Calculated properties

We ran DFT (r2SCAN) on an In atom (bonded to 5 O; 3.87 Å from the defect) at an O vacancy (charge 0; the missing O was bonded to 2 In and 1 Ga; nearest metals In at 1.5 Å, In at 2.0 Å, Ga at 2.9 Å, Ga at 3.2 Å and In at 3.2 Å) in amorphous InGaZnO4 of low density (5.53 g/cm³) (remark: not checked against measurements; a learned potential made the glass; with the core hole its sign may differ) and found that its initial-state In 1s binding energy relative to the average for indium in the defect-free film is 0.04 eV and its initial-state In 1s core-level shift (CLS) from the same atom's binding energy in the pristine structure is 0.05 eV.